- Zr2MoRh intermetallic in P4/mmm, keeping the Zr2MoAg lattice: r2SCAN theoretical band gap Eg 0.0 eV
- Au2ZnGeTe4 in I-4: r2SCAN+D3(BJ) (remark: doubtful: it includes the strain energy of another functional's geometry) ΔHf -0.1 eV/atom